Computed values

## W2C [P-31m, No. 162], point defect In_W, 1 in 18
LDA results
electronic density of states near the Fermi level (within about 0.4 eV): 0.506 states/eV per atom

## Ti2C [I4_1/amd, No. 141]
MVS results
electronic density of states near the Fermi level (within about 0.4 eV): 0.473 states/eV per atom

## B2 InRh, point defect Cd_In, 1 in 16
MS-PBEl results
electronic density of states near the Fermi level (within about 0.4 eV): 0.465 states/eV per atom

## In3CuAg12 [P4/mmm, No. 123]
LDA results
remark: doubtful
electronic density of states near the Fermi level (within about 0.4 eV): 0.307 states/eV per atom

## SnAg2AsSe4 [P1, No. 1], neutral point defect V_As, 32-atom cell
r²SCAN results
remark: doubtful: the cells may differ in a second way, such as a distortion that only some of them made, so their differences needn't come from the stated change
electronic density of states near the Fermi level (within about 0.4 eV): 0.298 states/eV per atom

## MoTa3Si2C6 [P3m1, No. 156]
r²SCAN results
electronic density of states near the Fermi level (within about 0.4 eV): 0.366 states/eV per atom

## Sc2Rh5B2Si [P4/mbm], N substituting for B, 1 in 8
r²SCAN results
electronic density of states near the Fermi level (within about 0.4 eV): 0.303 states/eV per atom

## SnCu7 [Fm-3m, No. 225]
GGA-PBEsol results
remark: doubtful
electronic density of states near the Fermi level (within about 0.4 eV): 0.307 states/eV per atom

## BiIn2Ni6Sb [P-6m2, No. 187]
GGA-PBEsol results
electronic density of states near the Fermi level (within about 0.4 eV): 0.607 states/eV per atom

## Cu3AlTe4 [P-43m], Co substituting for Al, 1 in 4
rVV10 results
electronic density of states near the Fermi level (within about 0.4 eV): 0.500 states/eV per atom

## ZnCu5Sc6 [Cmmm, No. 65]
WC results
electronic density of states near the Fermi level (within about 0.4 eV): 0.835 states/eV per atom

## PdZrSb [Pnma, No. 62], neutral point defect Pd_Zr, 24-atom cell
LDA results
electronic density of states near the Fermi level (within about 0.4 eV): 0.487 states/eV per atom

## Zr6InAl [Pm-3], Ga substituting for Al, 1 in 4
r²SCAN results
electronic density of states near the Fermi level (within about 0.4 eV): 1.059 states/eV per atom

## AlTa4S8 [I-4m2, No. 119], neutral point defect V_S (3-fold site), 26-atom cell
HSE results
electronic density of states near the Fermi level (within about 0.4 eV): 0.231 states/eV per atom

## Zn8Cu4Ag [C2/m, No. 12], neutral point defect H_i, 26-atom cell
GGA-PBEsol results
electronic density of states near the Fermi level (within about 0.4 eV): 0.177 states/eV per atom

## Sc5SbP3Se [Cm]
MS0 results
electronic density of states near the Fermi level (within about 0.4 eV): 0.217 states/eV per atom